Computed values

a-HfO2 (6.7 OH/nm²), reaction C6H13S* → C6H12 + S* + H* at a full inhibitor layer of hexanethiol (bound by HexSH + OH* → C6H13S* + H2O; 4.2 per nm²), 1.19 nm² supercell / transition-state theory on HSE06-D3(BJ)//r2SCAN+rVV10 (remark: r2SCAN+rVV10 missed its lab check on layers' densities and losses; one patch of a glass that a learned potential made; the loss may only thin the layer; with estimated vibrations) / common logarithm of the net per-site reaction rate in s⁻¹ at 150 °C, competition from other reactions ignored -11.8 / common logarithm of the net per-site reaction rate in s⁻¹ at 250 °C, competition from other reactions ignored -7.1 / common logarithm of the net per-site reaction rate in s⁻¹ at 350 °C, competition from other reactions ignored -3.9 / common logarithm of the net per-site reaction rate in s⁻¹ at 450 °C, competition from other reactions ignored -1.5